Computed values

aqueous-phase complexation reaction Zr(OH)4(H2O)2 + C6H15NO3 ⇌ Zr(C6H12NO3)(OH)(H2O) + 4 H2O, ligand, in any protonation state: triethanolamine; LC-ωPBE-D3(BJ)/SMD//B3LYP-D4 with no outer waters (remark: not checked against measurements, and ωB97M-V/SMD's mean absolute error on binding constants is 9.3 log units); decimal logarithm of the equilibrium constant K at 25 °C: 9.5
the aqueous equilibrium [WO3(H3SiO4)]⁻ + H4SiO4 + H2O ⇌ [WO2(H3SiO4)2(OH)(H2O)]⁻, ligand, in any protonation state: silicate; ωB97M-V/SMD//B3LYP-D4 with 12 explicit outer waters (remark: not checked against measurements, and ωB97M-V/SMD's mean absolute error on binding constants is 2.5 log units); decimal logarithm of the equilibrium constant K at 25 °C: -0.5; standard Gibbs free energy change for the reaction at 25 °C: 3.0 kJ/mol
reaction [Pt(OH)4(H2O)2] + C3H4N2 ⇌ [Pt(C3H4N2)(OH)4(H2O)] + H2O in aqueous solution, ligand, in any protonation state: pyrazole; LC-ωPBE-D3(BJ)/SMD//B3LYP-D4 with no outer waters (remark: not checked against measurements, and ωB97M-V/SMD's mean absolute error on binding constants is 9.3 log units); decimal logarithm of the equilibrium constant K at 25 °C: 11.1
reaction [WO4]²⁻ + C3H6O3 ⇌ [WO3(C3H4O3)]²⁻ + H2O in aqueous solution, ligand, in any protonation state: L-lactate; PBE0-D3(BJ)/SMD//B3LYP-D4 with no outer waters (remark: not checked against measurements, and ωB97M-V/SMD's mean absolute error on binding constants is 9.3 log units); decimal logarithm of the equilibrium constant K at 25 °C: 6.8